Calculated properties

Within RPBE//rev-vdW-DF2, the surface reaction HCOOH(ads) + F(ads) → HCOO(ads) + HF(ads) on Ir(211) bearing 12.8 preadsorbed F per nm² (supercell area of 1.09 nm²) (remark: the layer rearranges into a higher form than its reference, and a lower one may exist) is found to have an activation energy relative to the separately adsorbed reactants of 1.63 eV.